Simulation summary

InP (F-43m), ordered alloy with carbon at a site fraction x = 1/8 on the phosphorus sublattice, neutral In8P7C cell of symmetry F-43m, in shear on (111) along [11-2], other stresses relaxed; r2SCAN; E_strain at shear strain γ = 1.4% 0.3 meV atom⁻¹; E_strain at shear strain γ = 3.5% 2.1 meV atom⁻¹; E_strain at shear strain γ = 7% 8.1 meV atom⁻¹; E_strain at shear strain γ = 10.5% 17.7 meV atom⁻¹; E_strain at shear strain γ = 14% 30.7 meV atom⁻¹; E_strain at shear strain γ = 17.5% 46.7 meV atom⁻¹
GaSb (F-43m), in shear on (111) along [-1-12], other stresses relaxed; r2SCAN; E_strain at shear strain γ = 21% 123.3 meV atom⁻¹; E_strain at shear strain γ = 24.5% 164.9 meV atom⁻¹; E_strain at shear strain γ = 26.8% 193.0 meV atom⁻¹; E_strain at shear strain γ = 28% 208.3 meV atom⁻¹; E_strain at shear strain γ = 29.8% 229.7 meV atom⁻¹; E_strain at shear strain γ = 31.5% 250.1 meV atom⁻¹
CdSe (P63mc), wurtzite structure, in tension along [0001], other stresses relaxed; r2SCAN; E_strain at tensile strain ε = 15% 116.9 meV atom⁻¹; E_strain at tensile strain ε = 16.5% 138.0 meV atom⁻¹; E_strain at tensile strain ε = 17.5% 152.9 meV atom⁻¹; E_strain at tensile strain ε = 18.1% 161.7 meV atom⁻¹; E_strain at tensile strain ε = 18.8% 170.4 meV atom⁻¹; E_strain at tensile strain ε = 20% 186.6 meV atom⁻¹
CdS (F-43m), in tension along [110], other stresses relaxed; r2SCAN; E_strain at tensile strain ε = 15% 66.5 meV atom⁻¹; E_strain at tensile strain ε = 17.5% 84.5 meV atom⁻¹; E_strain at tensile strain ε = 20% 102.1 meV atom⁻¹; E_strain at tensile strain ε = 22.5% 117.7 meV atom⁻¹